[r²SCAN] Mo3Si in Pm-3n, interstitial Ag (remark: not checked against measurements; it pushes an atom of Si off its site): dissolution energy of Ag, referenced to bulk Ag = 8.26 eV
[optB86b-vdW on r²SCAN geometries] HfC in Fm-3m, interstitial Ni (remark: not checked against measurements): dissolution energy of Ni, referenced to bulk Ni = 4.98 eV